DFT results

We ran rev-vdW-DF2 on the Si-terminated C54-TiSi2(111) surface with one Si atom at 3.1 Å depth replaced by Hf (axes a < b < c) (remark: the clean surface is partly reconstructed) and found that its h_Hf above the clean-surface top atomic plane is -3.03 Å, its Hf displacement from the ideal lattice site is 0.13 Å, its distance between Hf and the closest Si atom is 2.70 Å, its distance between Hf and the closest Ti atom is 2.74 Å, its partial charge on Hf from Bader analysis is 0.92 e and its largest host-lattice atomic displacement u_max is 0.31 Å.
We ran rev-vdW-DF2 on Hf_Mo in Mo3Si(110) (Si-terminated, site depth 1.5 Å) and found that its h_Hf above the clean-surface top atomic plane is -1.41 Å, its Hf displacement from the ideal lattice site is 0.13 Å, its distance between Hf and the closest Mo atom is 2.49 Å, its distance between Hf and the closest Si atom is 2.69 Å, its partial charge on Hf from Bader analysis is 1.05 e and its largest host-lattice atomic displacement u_max is 0.10 Å.
We ran rev-vdW-DF2 on substitutional Hf at the Si site 2.5 Å below the Ni/Si-terminated NiSi(111) surface (axes b < a < c) and found that its h_Hf above the clean-surface top atomic plane is -2.05 Å, its Hf displacement from the ideal lattice site is 0.47 Å, its distance between Hf and the closest Ni atom is 2.43 Å, its distance between Hf and the closest Si atom is 2.83 Å, its partial charge on Hf from Bader analysis is 1.50 e and its largest host-lattice atomic displacement u_max is 0.68 Å.
When Si-terminated tetragonal WSi2(112) with Hf substituted for one first-layer Si atom is calculated with rev-vdW-DF2, the h_Hf above the clean-surface top atomic plane is 0.24 Å, the Hf displacement from the ideal lattice site is 0.25 Å, the distance between Hf and the closest W atom is 2.68 Å, the distance between Hf and the closest Si atom is 2.72 Å, the partial charge on Hf from Bader analysis is 1.15 e and the largest host-lattice atomic displacement u_max is 0.19 Å.
We ran rev-vdW-DF2 on Hf substituting for one Rh atom at a depth of 3.7 Å in Rh(100) and found that its h_Hf above the clean-surface top atomic plane is -3.72 Å, its Hf displacement from the ideal lattice site is 0.01 Å, its distance between Hf and the closest Rh atom is 2.72 Å, its partial charge on Hf from Bader analysis is 1.56 e and its largest host-lattice atomic displacement u_max is 0.10 Å.
We ran rev-vdW-DF2 on Hf in place of one Pt atom 4.0 Å below the Si-terminated PtSi(011) surface (axes b < a < c) and found that its h_Hf above the clean-surface top atomic plane is -3.57 Å, its Hf displacement from the ideal lattice site is 0.46 Å, its distance between Hf and the closest Si atom is 2.59 Å, its distance between Hf and the closest Pt atom is 2.79 Å, its partial charge on Hf from Bader analysis is 1.44 e and its largest host-lattice atomic displacement u_max is 0.33 Å.
We ran rev-vdW-DF2 on Hf in place of one Ir atom in the top plane of the stepped Ir(211) surface and found that its h_Hf above the clean-surface top atomic plane is 0.19 Å, its Hf displacement from the ideal lattice site is 0.24 Å, its distance between Hf and the closest Ir atom is 2.68 Å, its partial charge on Hf from Bader analysis is 1.54 e and its largest host-lattice atomic displacement u_max is 0.08 Å.
We ran rev-vdW-DF2 on Hf substituting for one Cu atom at a depth of 3.7 Å in Cu(110) and found that its h_Hf above the clean-surface top atomic plane is -3.64 Å, its Hf displacement from the ideal lattice site is 0.10 Å, its distance between Hf and the closest Cu atom is 2.60 Å, its partial charge on Hf from Bader analysis is 1.37 e and its largest host-lattice atomic displacement u_max is 0.20 Å.